| Formula | Space group | Case | Functional | Remark | Result |
|---|---|---|---|---|---|
| hexagonal Fe₂Se₃O₉ | P6₃/m, no. 176 | neutral iron-site vacancy (V_Fe), 28-atom supercell | WC | not the ground state | M_tot per cell 10 μB; largest local spin magnetic moment μ_spin 3.847 μB |
| tetragonal YSi₂NbO₈ | I4̄, no. 82 | phosphorus dopant on an oxygen site (P_O) (site 1 of 2), sublattice concentration 1/16 | AM05 | - | M_tot per cell 1 μB; largest local spin magnetic moment μ_spin 0.593 μB |
| orthorhombic lanthanum aluminate | Cmcm, no. 63 | neutral aluminum-site vacancy (V_Al) (site 2 of 2), 30-atom supercell | GGA-PBEsol | - | M_tot per cell 3 μB; largest local spin magnetic moment μ_spin 0.571 μB |
| tetragonal ZrVF₆ | I4/mmm, no. 139 | tungsten dopant on a vanadium site (W_V), sublattice concentration 1/4 | r2SCAN meta-GGA | - | M_tot per cell 1 μB; largest local spin magnetic moment μ_spin 2.182 μB |
| paraelectric SbSI | Pnma | Se substituting for I, 1 in 8 | mBJ | - | M_tot per cell 1 μB; largest local spin magnetic moment μ_spin 0.542 μB |
| kyanite (Al₂SiO₅) | - | neutral aluminum-site vacancy (V_Al) (site 4 of 4), 32-atom supercell | r²SCAN+D4 | - | M_tot per cell 3 μB; largest local spin magnetic moment μ_spin 0.601 μB |
| trigonal MgCdZn₄O₆ | P3m1, no. 156 | neutral zinc-site vacancy (V_Zn) (site 1 of 4), 36-atom supercell | GGA-PBE | doubtful: the moment doesn't fit the electron count, so bands are partly filled on this k-mesh | M_tot per cell 1.747 μB; largest local spin magnetic moment μ_spin 0.302 μB |
| Sr2TiSnO6 | I4/m | Ga substituting for Sn, 1 in 4 | RPBE | doubtful | M_tot per cell 0.479 μB; largest local spin magnetic moment μ_spin 0.047 μB |
| cubic perovskite potassium zinc fluoride | Pm3̄m, no. 221 | silver dopant on a zinc site (Ag_Zn), sublattice concentration 1/8 | vdW-DF-cx | - | M_tot per cell 0.997 μB; largest local spin magnetic moment μ_spin 0.473 μB |
| ZrNbFe4 | F-43m | neutral Zr-on-Fe antisite, 24-atom cell | GGA-PBE | doubtful | M_tot per cell 19.61 μB |
| gamma-Si3N4 | Fd-3m | neutral N vacancy, 28-atom cell | r²SCAN+D3(BJ) | doubtful | M_tot per cell 0.500 μB; largest local spin magnetic moment μ_spin 0.103 μB |
| orthorhombic Pb₂HfTiO₆ | Pmm2, no. 25 | iron dopant on a titanium site (Fe_Ti), sublattice concentration 1/4 | GGA-PBEsol | - | M_tot per cell 4 μB; largest local spin magnetic moment μ_spin 2.689 μB |